tetragonal Cu<sub>2</sub>CoSnSe<sub>4</sub> [I-42m, no. 121], +1.2% biaxial strain in the (110) plane | PBEsol (remark: doubtful: the k-mesh, or the interpolation on it, may be too coarse) | density of states within about 0.2 eV of the Fermi level: 0.502 states/eV per atom
rhombohedral Zr<sub>3</sub>Mo<sub>3</sub>Si<sub>2</sub> [R32, no. 155], +1% biaxial strain in the (0001) plane | PBEsol | density of states within about 0.2 eV of the Fermi level: 1.040 states/eV per atom | energy relative to the unstrained cell: 2.634 meV/atom | mean in-plane stress, positive in tension: 2.721 GPa
tetragonal RhCo<sub>2</sub>Pt<sub>3</sub> [P4/mmm, no. 123], +0.5% uniaxial strain along [100] | PBE | density of states within about 0.2 eV of the Fermi level: 1.351 states/eV per atom | spin polarisation near the Fermi level: -17.56 % | largest spin moment on one atom: 1.980 μB | energy relative to the unstrained cell: 0.385 meV/atom | uniaxial stress, positive in tension: 1.569 GPa
HfSnS2Te2 [P3m1], +1% biaxial strain in the (0001) plane, other dimensions held | PBE+D3(BJ) | density of states within about 0.2 eV of the Fermi level: 0.263 states/eV per atom | energy relative to the unstrained cell: 1.535 meV/atom | mean in-plane stress, positive in tension: 1.064 GPa
hexagonal WN [P6<sub>3</sub>mc, no. 186] | PBEsol | density of states within about 0.2 eV of the Fermi level: 0.673 states/eV per atom | mean Fermi velocity: 3.993 10⁵ m/s
AuBiOSe [R3m] | PBEsol | density of states within about 0.2 eV of the Fermi level: 0.172 states/eV per atom | mean Fermi velocity: 3.618 10⁵ m/s
tetragonal Cr<sub>2</sub>Bi [I4/mmm, no. 139] | r2SCAN (remark: doubtful) | density of states within about 0.2 eV of the Fermi level: 1.090 states/eV per atom | mean Fermi velocity: 3.367 10⁵ m/s
orthorhombic CoB [Pnma, no. 62] | LDA (remark: doubtful) | density of states within about 0.2 eV of the Fermi level: 0.170 states/eV per atom
orthorhombic MgInP<sub>2</sub>C<sub>2</sub> [Pmm2, no. 25] | PBE (remark: doubtful) | density of states within about 0.2 eV of the Fermi level: 0.288 states/eV per atom
beta-Cr<sub>2</sub>N [P-31m, no. 162] | r2SCAN+rVV10 | density of states within about 0.2 eV of the Fermi level: 0.954 states/eV per atom
cubic BiSb [F-43m, no. 216] | PBE+D3(BJ) | density of states within about 0.2 eV of the Fermi level: 0.507 states/eV per atom | energy relative to the R3m structure: 377.0 meV/atom
TaWS<sub>4</sub>, two-dimensional (2D) nanosheet | PW91 | density of states within about 0.2 eV of the Fermi level: 0.411 states/eV per atom